Computed values

Calculations on hexagonal Ta7BiO19 in P6322 with r2SCAN yield a refractive index n_⊥ for polarisation normal to c of 2.320 and a n (E ∥ c) of 2.366.

Calculations on monoclinic Al3AsTe3 in Cm with r2SCAN and r2SCAN+rVV10 yield a n_b of 2.759, a refractive index n for polarisation along θ = 12° from z, φ = 0° from x of 2.789 and a refractive index n for polarisation along θ = 78° from z, φ = 180° from x of 2.812.

Calculations on Zn2InPN4 in Pmn21 with r2SCAN yield a refractive index for polarisation parallel to the a-axis of 2.355, a n_b of 2.281 and a n (E ∥ c) of 2.347.

Calculations on tetragonal Hg2GeSiP4 in I-4 with r2SCAN yield a refractive index n_⊥ for polarisation normal to c of 3.629 and a n (E ∥ c) of 3.588.

With r2SCAN and r2SCAN+rVV10, we obtain for hexagonal boron nitride (BN) in P-6m2 a refractive index n_⊥ for polarisation normal to c of 2.122 and a n (E ∥ c) of 1.636. In the lab, BN (hexagonal (h-BN), P63/mmc) shows a refractive index of 2.1 (in the basal plane). In the lab, BN (phase not stated) shows a refractive index of 2.05 (along c, at 540-3540 GHz).

With r2SCAN, we obtain for hexagonal NdP3O9·3H2O in P-6 a refractive index n_⊥ for polarisation normal to c of 1.572 and a n (E ∥ c) of 1.621.

Calculations on monoclinic Mo3Ag2Te3O16 in C2 with r2SCAN yield a n_b of 2.136, a refractive index n for polarisation along θ = 50° from z, φ = 0° from x of 2.176 and a refractive index n for polarisation along θ = 40° from z, φ = 180° from x of 2.262.

With r2SCAN, we obtain for orthorhombic Al2Cs2As2O7 in Imm2 a refractive index for polarisation parallel to the a-axis of 1.690, a n_b of 1.642 and a n (E ∥ c) of 1.679.